crystal & symmetry & system & method & ΔV/V$_{0}$ [%] \\
\hline
In2PAs & P-4m2 & at 0.5 GPa & GGA-PBEsol & -0.767 \\
Cs$_{3}$LuCl$_{3}$Br$_{3}$ & R3m & under 1.5 GPa & GGA-PBEsol & -9.694 \\
ScZnTlC2 & P-4m2 & at 5 GPa & GGA-PBE & -7.536 \\
In2PSb & R3m & at 3 GPa & GGA-PBEsol & -4.938 \\
CuAgIn$_{5}$Sn & P4mm & under 0.5 GPa & r²SCAN & -0.988 \\
ordered Hf$_{0.4}$Ti$_{0.6}$O$_{2}$ & R-3m & under 15 GPa & GGA-PBE & -5.316 \\
In4C2Ge & R3m & at 8 GPa & rev-vdW-DF2 & -11.72 \\
HfGeTi$_{2}$O$_{8}$ & P422 & under 10 GPa & GGA-PBE & -4.420 \\